First-principles data

TaSi2 (P6222), Mg migration by the vacancy mechanism, on Si's site, paired with a vacancy of Si | RPBE on r2SCAN geometries (remark: not checked against measurements; activation energies built on it missed their lab check) | migration barrier (along [001]): 0.91 eV | upper bound on the migration barrier (in all three dimensions): 1.27 eV | top of the highest hop in which the guest moves (above the lowest guest-vacancy pair): 0.44 eV
gas-phase reaction C6H6 → cyclo[CCCHCHCHCH] + H2 | r2SCAN+rVV10//PBE0-D3(BJ) (remark: not checked against measurements) | reaction enthalpy at 298 K: 392.6 kJ/mol
clean Si(001)-2×1, with its top layer of Sb, reaction Al (adatom) + Sb (top layer) → Al (top layer) + Sb (adatom) (incorporation of an adatom), lateral cell size 2.36 nm² | r2SCAN+rVV10 (remark: its k-points omit Γ, so the gap may be too wide) | highest occupied level of the slab (with Al as an adatom, relative to vacuum): -4.75 eV | lowest unoccupied level of the slab (with Al as an adatom, relative to vacuum): -3.97 eV | highest occupied level of the slab (with Al in the top layer, and the Sb atom that it displaced as an adatom nearby, relative to vacuum): -5.35 eV | lowest unoccupied level of the slab (with Al in the top layer, and the Sb atom that it displaced as an adatom nearby, relative to vacuum): -4.50 eV
amorphous In-Zn mixed oxide with a molar In-to-Zn ratio of 1:3, O atom (bonded to 2 In and 2 Zn; 3.14 Å from the defect) at interstitial H (charge +1; as a hydroxyl; nearest metals Zn at 2.5 Å, Zn at 2.5 Å, Zn at 2.6 Å, Zn at 2.6 Å and Zn at 2.6 Å) | r2SCAN (remark: such values missed their lab check; a learned potential made the glass; includes a lasting rearrangement of the glass) | quadrupole coupling C_Q of ¹⁷O: 1.61 MHz | field-gradient asymmetry η: 0.39
the reaction SiBr2Cl2* → SiBrCl2* + Br* on Si-terminated Mo5Si3(110) | harmonic transition-state theory on RPBE//rev-vdW-DF2 (remark: DFT didn't follow the whole path; the reactant is unbound in this method, so this means little) | log10 of the forward rate constant in s⁻¹ (200 °C): 5.5 | log10 of the forward rate constant in s⁻¹ (300 °C): 6.7 | log10 of the forward rate constant in s⁻¹ (400 °C): 7.6
the reaction MoO(acac)2(OH)* → MoO(acac)2* + OH* on Mo(110), acac: acetylacetonate | optB88-vdW//rev-vdW-DF2 (remark: this method puts whole depositions too far uphill) | reaction energy (each species adsorbed separately): -0.80 eV
chlorine occupying one nitrogen site in a single layer of β-ZrNCl in vacuum | r2SCAN+rVV10 (remark: depends on the cell's size; a carrier spreads over the cell; the same atoms are lower as another defect; such values missed their lab check) | transition level above valence band (+1/0): 1.75 eV | transition level below conduction band (+1/0): 0.44 eV | transition level relative to the vacuum level (+1/0): -5.19 eV
bare TiN(100), Cl atom (bonded to Ti, and to Ti of the surface; one of 4 alike) of intact adsorbed TiCl4, coverage 0.86 per nm² | r2SCAN ΔSCF on r2SCAN+rVV10 geometries (remark: its lab check passed, but had no case like this) | core-level Cl 2p3/2 binding energy (from the Fermi level, calibrated to one measured line): 199.18 eV
bare W(110), HfCl4 adsorbed on a full inhibitor layer of acetic acid (bound by AcOH → C2H3O2* + ½ H2; 7.4 per nm²), less one molecule per cell,, 1.48 nm² cell | r2SCAN+rVV10 (remark: not checked against measurements; a better pose may have been missed) | molecular adsorption energy (negative if bound): -0.37 eV
the gas-phase protolysis SiH3CH3 + HCl → SiH3Cl + CH4 | CCSD(T)//ωB97X-D3(BJ) | reaction enthalpy at 298 K: -90.5 kJ/mol
reaction NH3* + Cl* → NH2* + HCl* on Ni/Si-terminated NiSi(010) (axes b < a < c) | rev-vdW-DF2 | N-H distance in the transition state (breaking bond): 2.65 Å | H-Cl distance in the transition state (forming bond): 1.31 Å | magnitude of the transition state's imaginary frequency (rigid slab): 278 cm-1 | net Bader charge on the adsorbate in the transition state: -0.80 e | zero-point correction to the forward barrier: -0.19 eV
the gas-phase abstraction Al(C2H5)3 + CH3 → Al(CH3CH)(C2H5)2 + CH4 | CCSD(T)//ωB97X-D3(BJ) | reaction enthalpy at 298 K: -50.2 kJ/mol